Simulation summary

compound	symmetry	theory	result
ZrRh2Pt	P4/mmm	r2SCAN	principal EFG component Vzz at the Zr site 0.87 ×10²¹ V/m²; EFG asymmetry parameter η at the Zr site 0.00; absolute value of eQV_zz/h at the zirconium nucleus 3.69 MHz; highest-frequency Zr NQR line 1.11 MHz; principal EFG component Vzz at the Rh site -3.94 ×10²¹ V/m²; EFG asymmetry parameter η at the Rh site 0.02
AgTi4(PO4)6	P-1	r2SCAN	elastic tensor component C44 58.6 GPa; elastic tensor component C55 35.2 GPa; elastic tensor component C66 58.1 GPa; elastic tensor component C14 19.8 GPa; elastic tensor component C15 -0.4 GPa; elastic tensor component C16 -3.7 GPa
La2PtGe2	C2/m	r2SCAN	σ_abs/V for a small spherical nanoparticle in water at λ = 400–700 nm 15 μm²/μm³; σ_abs/V for a small spherical nanoparticle in water at λ = 700–1350 nm 5.6 μm²/μm³
ordered Cs0.5K0.5Au	Amm2	r2SCAN	electron effective mass for density of states calculations 0.76 mₑ; effective density of states in the conduction band at 300 K 1.7e+19 cm⁻³; energy separation between the two lowest conduction bands 1.48 eV; effective mass of a hole (m*h) 0.41 mₑ; hole density-of-states effective mass 0.62 mₑ; 300 K effective density of valence-band states NV 1.2e+19 cm⁻³
Ba2InGaS5	Cmc2_1	r2SCAN+rVV10	principal EFG component Vzz at the In site 4.44 ×10²¹ V/m²; EFG asymmetry parameter η at the In site 0.31; absolute value of eQV_zz/h at the indium nucleus 82.9 MHz; highest-frequency In NQR line 13.7 MHz; principal EFG component Vzz at the Ga site -4.53 ×10²¹ V/m²; EFG asymmetry parameter η at the Ga site 0.50
BiNiNbO5	P-1	r2SCAN+U	convex hull distance ΔE_hull 75 meV per atom; crystallographic density Dx 6.36 g/cm3; formation enthalpy with spin-orbit coupling -1.981 eV/atom
HfZrRu	I4mm	r2SCAN	hafnium 5d occupation number per atom 2.9; EF-referenced center of mass of the occupied Hf 5d partial DOS -1.91 eV; zirconium 4d occupation number per atom 3.0; EF-referenced center of mass of the occupied Zr 4d partial DOS -1.78 eV; ruthenium 4d occupation number per atom 7.4; EF-referenced center of mass of the occupied Ru 4d partial DOS -2.57 eV
CaIn2I8	C2/m	r2SCAN+rVV10	indium 5s occupation number per atom 1.0; occupied In 5s band centre relative to the VBM -5.80 eV; indium 5p occupation number per atom 1.6; iodine 5p occupation number per atom 5.3; occupied I 5p band centre relative to the VBM -1.40 eV
C11H11ClN2O2S	P-1	r2SCAN+rVV10	elastic tensor component C11 20.1 GPa; elastic tensor component C12 13.9 GPa; elastic tensor component C13 8.0 GPa; elastic tensor component C22 29.2 GPa; elastic tensor component C23 4.2 GPa; elastic tensor component C33 23.0 GPa
Mg5RhIr2	Pbam	r2SCAN	CIELAB lightness L* 82; CIELAB a* -1; color parameter b* 7; C*ab 7
RbHg2InTe4	I222	r2SCAN+rVV10 shifted to the HSE06 gap	long-wavelength refractive index 2.71; high-frequency dielectric constant 7.36; index of refraction at 589 nm 3.19; static electronic birefringence 0.633; refractive-index anisotropy at 589 nm 0.957; direct-transition absorption onset at α = 1 × 10⁴ cm⁻¹ 2.16 eV
Ba2Au3Ga	Pmm2	r2SCAN	unscreened free-carrier plasma energy ħω_p 3.77 eV; smallest eigenvalue of the unscreened plasma frequency tensor 3.26 eV; position of the lowest plasmon resonance 7.63 eV; localised surface plasmon Q factor (−ε1/ε2) for 633 nm light 0.57; solar absorptivity of the opaque material 43 %; luminous transmittance of a 10 nm thick film 44 %
Mg3PdIn	C2/m	r2SCAN	palladium 4d occupation number per atom 9.6; EF-referenced center of mass of the occupied Pd 4d partial DOS -3.32 eV; indium 5s occupation number per atom 1.5; EF-referenced center of mass of the occupied In 5s partial DOS -5.89 eV; indium 5p occupation number per atom 3.3; EF-referenced center of mass of the occupied In 5p partial DOS -2.49 eV
LiZn(CO3)(OH)	Pmn21	r2SCAN	hole mass along the b-axis 1.0 mₑ; hole mass parallel to the c-axis 12 mₑ
Ca5Rh2Sb	I4/mcm	r2SCAN	μ_Sb 0.03 μ_B
Y2MgSn2	Immm	r2SCAN	principal EFG component Vzz at the Sn site 18.7 ×10²¹ V/m²; EFG asymmetry parameter η at the Sn site 0.30
CoTi3V2(PO4)6	P1	r2SCAN+U	effective mass of electrons in the [111] direction 7.9 mₑ; effective mass of electrons at an angle of 18° to [1−10] 30 mₑ; effective mass of electrons at an angle of 12° to [10−1] 31 mₑ
La5Co2Zn	I4/mcm	r2SCAN	volume per atom 27.0 Å³/atom
W2Si	I4/mcm	r2SCAN	computed band gap 0.00 eV
Ca3Mg4Rh4	Immm	r2SCAN	Rh–Rh nearest-neighbor distance 2.54 Å; closest Mg–Rh contact distance 2.64 Å; closest Ca–Rh contact distance 3.02 Å
PrAsO4 (praseodymium(III) arsenate)	I4_1/a	r2SCAN	average net Bader charge per Pr atom 2.35 e; average net Bader charge per As atom 2.86 e; average net Bader charge per O atom -1.30 e
Sc2Zr3C4	C2/m	r2SCAN	ρλ product along the least favorable axis 46.0 ×10⁻¹⁶ Ω m²; transport spin polarization 1 %
MoI3 (molybdenum triiodide)	P6_3/mcm	r2SCAN+U+rVV10	molybdenum 4d occupation number per atom 4.8; occupied Mo 4d band centre relative to the VBM -2.79 eV; iodine 5p occupation number per atom 5.2; occupied I 5p band centre relative to the VBM -1.89 eV
LaCu4GeP2	P4/nmm	r2SCAN	germanium 4s occupation number per atom 1.5; EF-referenced center of mass of the occupied Ge 4s partial DOS -9.45 eV; germanium 4p occupation number per atom 3.6; EF-referenced center of mass of the occupied Ge 4p partial DOS -3.56 eV; phosphorus 3p occupation number per atom 3.7; EF-referenced center of mass of the occupied P 3p partial DOS -4.66 eV